At the r²SCAN+rVV10 level, HNiSe2 [Pmn21] shows a calculated energy band gap of 0.00 eV.
At the rVV10 level, carbon bisulfide (CS2) [P42/mnm] shows a volume of 25.5 Å3/atom.